Simulation summary

Formula & Symmetry & Method & E$_g$ (QSGW with vertex corrections) [eV] & Minimum vertical gap E$_g$,dir at the vertex-corrected QSGW level [eV] \\
\hline
rhombohedral HfP$_2$S$_6$ & R3, no. 146 & QSGW with the vertex & 3.46 & 3.50 \\